DFT results

InCu7O4 (space group No. 10) by GGA-PBE -> volume 14.8 Å³ per atom
PdCuNiSn (space group F-43m) by GGA-PBEsol -> formation energy -0.17 eV per atom
SmNi2Sb2 (space group No. 129) by GGA-PBE -> volume 19.8 Å³ per atom
TaSnSe4 (space group No. 164) by PBE+D3(BJ) -> formation energy -0.52 eV per atom